Simulation summary

MeCHO adsorbed on TiN(111), with a full layer of O in the places of the next N, molecular adsorbate, areal density 1.08 nm⁻²
functional: vdW-DF2
remark: an idealized termination; a bond of the surface opens
min. d(O–Ti), adsorbate O to surface Ti: 1.98 Å